perovskite CaTiO$_{3}$ with 4 Ca replaced by Na and 4 Ti by Nb in a supercell of 8 formula units, SQS, no configurational averaging, zero stress, space group: P1, pseudocubic axes: a ≤ b ≤ c by PBEsol on r²SCAN+rVV10 geometries (remark: not checked against measurements) → ⟨Z*$_{aa}$⟩ of Ca 2.40 e, average Born dynamical charge of Ca along b 2.44 e, mean Z*$_{cc}$(Ca) 2.42 e, ⟨Z*$_{aa}$⟩ of Na 1.10 e, average Born dynamical charge of Na along b 1.09 e, mean Z*$_{cc}$(Na) 1.11 e
Ruddlesden-Popper Sr4Ti3O10 with 2 Ca for Sr in 2 formula units, lowest arrangement found, stress-free, space group Pc, the ideal Ruddlesden-Popper cell's axes a ≤ b by PBEsol on r²SCAN+rVV10 geometries (remark: not checked against measurements; the Ruddlesden-Popper cell can't hold tilts that may lower it) → ⟨Z*$_{aa}$⟩ of Ca 2.33 e, average Born dynamical charge of Ca along b 2.33 e, mean Z*$_{cc}$(Ca) 3.07 e, ⟨Z*$_{aa}$⟩ of Sr 2.49 e, average Born dynamical charge of Sr along b 2.49 e, mean Z*$_{cc}$(Sr) 2.51 e